Calculated properties

r2SCAN gives Au3Pd4Hf (No. 123) a hafnium 5d density of states at the Fermi energy per eV per hafnium atom of 0.31, a palladium 4d density of states at the Fermi energy per eV per palladium atom of 0.10 and a gold 5d density of states at the Fermi energy per eV per gold atom of 0.089.
r²SCAN+rVV10 gives AgY6Te3Se2 (No. 12) a plasma frequency of 2.40 eV, a root-mean-square Fermi velocity of 3.78 ×10⁵ m/s, a λ × ρ0 of 34.8 ×10⁻¹⁶ Ω m², a plasma frequency along the direction where it is lowest of 2.31 eV, a maximum plasma energy ħω_p of 2.46 eV and a ρλ product along the best axis of 33.0 ×10⁻¹⁶ Ω m².
r²SCAN shifted to the HSE06 gap gives zirconium pyroarsenate (ZrAs2O7) (No. 15) a refractive index n (λ → ∞) of 1.76, a high-frequency relative permittivity of 3.11, a n(589 nm) of 1.79, a double refraction at long wavelengths of 0.040, a birefringence (λ = 589 nm) of 0.043 and an Abbe number of 45.
r2SCAN predicts that Ti5Rh6In (P2/m) has an avg. Bader charge (Ti) of 1.46 e, an avg. Bader charge (Rh) of -1.27 e and an avg. Bader charge (In) of 0.35 e.